Calculated properties

r2SCAN+rVV10 run on C6H10O in P212121 finished: Pugh ratio (K/G) = 1.82, longitudinal sound velocity = 3.97 km/s, shear wave velocity = 2.24 km/s, Debye sound velocity vD = 2.49 km/s, Debye temperature θD = 374 K, minimum lattice thermal conductivity = 1.2 W/(m K)
DFT (r2SCAN) run on BaMg6Ga2 in #123 (remark: metallic, and in good metals electrons carry most of the heat) finished: Pugh ratio (K/G) = 1.50, longitudinal sound velocity = 4.84 km/s, shear wave velocity = 2.87 km/s, Debye sound velocity vD = 3.18 km/s, Debye temperature θD = 327 K, minimum lattice thermal conductivity = 0.70 W/(m K)
DFT (r2SCAN) run on V6FeRu in #65 (remark: metallic, and in good metals electrons carry most of the heat) finished: Pugh ratio (K/G) = 1.98, longitudinal sound velocity = 6.21 km/s, shear wave velocity = 3.42 km/s, Debye sound velocity vD = 3.81 km/s, Debye temperature θD = 485 K, minimum lattice thermal conductivity = 1.3 W/(m K)
DFT (r2SCAN) run on Mg2Rh5AlB2 in #127 (remark: metallic, and in good metals electrons carry most of the heat) finished: Pugh ratio (K/G) = 1.91, longitudinal sound velocity = 6.45 km/s, shear wave velocity = 3.58 km/s, Debye sound velocity vD = 3.99 km/s, Debye temperature θD = 510 K, minimum lattice thermal conductivity = 1.4 W/(m K)
DFT (r2SCAN) run on IrPdSi in #62 (remark: metallic, and in good metals electrons carry most of the heat) finished: Pugh ratio (K/G) = 3.83, longitudinal sound velocity = 4.79 km/s, shear wave velocity = 2.11 km/s, Debye sound velocity vD = 2.38 km/s, Debye temperature θD = 293 K, minimum lattice thermal conductivity = 0.86 W/(m K)
DFT (r2SCAN) run on DyRhGe2 in Immm (remark: metallic, and in good metals electrons carry most of the heat) finished: Pugh ratio (K/G) = 2.29, longitudinal sound velocity = 4.64 km/s, shear wave velocity = 2.44 km/s, Debye sound velocity vD = 2.73 km/s, Debye temperature θD = 306 K, minimum lattice thermal conductivity = 0.75 W/(m K)
DFT (r2SCAN) run on CaRh6Si3As in P-6m2 (remark: metallic, and in good metals electrons carry most of the heat) finished: Pugh ratio (K/G) = 2.30, longitudinal sound velocity = 6.14 km/s, shear wave velocity = 3.22 km/s, Debye sound velocity vD = 3.60 km/s, Debye temperature θD = 438 K, minimum lattice thermal conductivity = 1.2 W/(m K)
DFT (r2SCAN) run on Mn5Ru6Ga in #65 (remark: metallic, and in good metals electrons carry most of the heat) finished: Pugh ratio (K/G) = 1.82, longitudinal sound velocity = 6.04 km/s, shear wave velocity = 3.40 km/s, Debye sound velocity vD = 3.79 km/s, Debye temperature θD = 475 K, minimum lattice thermal conductivity = 1.3 W/(m K)
r2SCAN+rVV10 run on In4AsSe3 in #139 (remark: metallic, and in good metals electrons carry most of the heat) finished: Pugh ratio (K/G) = 2.36, longitudinal sound velocity = 3.93 km/s, shear wave velocity = 2.04 km/s, Debye sound velocity vD = 2.29 km/s, Debye temperature θD = 236 K, minimum lattice thermal conductivity = 0.54 W/(m K)
r2SCAN+rVV10 run on Cs2PtBrCl5 in I4mm finished: Pugh ratio (K/G) = 1.75, longitudinal sound velocity = 2.50 km/s, shear wave velocity = 1.43 km/s, Debye sound velocity vD = 1.58 km/s, Debye temperature θD = 152 K, minimum lattice thermal conductivity = 0.31 W/(m K)
DFT (r2SCAN) run on Ca2IrCuAl4 in Amm2 (remark: metallic, and in good metals electrons carry most of the heat) finished: Pugh ratio (K/G) = 1.38, longitudinal sound velocity = 5.14 km/s, shear wave velocity = 3.12 km/s, Debye sound velocity vD = 3.45 km/s, Debye temperature θD = 382 K, minimum lattice thermal conductivity = 0.87 W/(m K)
DFT (r2SCAN) run on Ca3Mg4Sn4 in Immm (remark: metallic, and in good metals electrons carry most of the heat) finished: Pugh ratio (K/G) = 1.46, longitudinal sound velocity = 4.66 km/s, shear wave velocity = 2.79 km/s, Debye sound velocity vD = 3.09 km/s, Debye temperature θD = 309 K, minimum lattice thermal conductivity = 0.64 W/(m K)